r2SCAN gives substitutional barium on the lanthanum site (next to 10 Ge and 2 Pt) in Ge3 La2 Pt1 [Pmm2, No. 25] (1 in 8) a density of states within about 0.4 eV of the Fermi level of 0.407 states/eV per atom.